## HI_ads → H_ads + I_ads on I-precovered Ru(0001), with 5.9 × 10^14 I atoms/cm² already on the surface, slab area 1.02 × 10⁻¹⁴ cm² per cell
harmonic transition-state theory on r2SCAN+rVV10//rev-vdW-DF2 results
remark: the same calculation in rev-vdW-DF2 missed its lab check on clean surfaces' barriers; the saddle is mainly another motion than the bond's breaking
log10 of the forward rate constant in s⁻¹ (200 °C): 11.2
log10 of the forward rate constant in s⁻¹ (300 °C): 11.6
log10 of the forward rate constant in s⁻¹ (400 °C): 11.8
log10 of the backward rate constant in s⁻¹ (300 °C, per site at unit coverages): 1.5